First-principles data

Calculations on rhombohedral NdCdAsO (R-3m) with DFT (r2SCAN) yield an E_f of -1.90 eV atom⁻¹.
With DFT (r2SCAN), we obtain for orthorhombic Th-Co compound Th3Co (Pnma) an E_f of -0.10 eV atom⁻¹.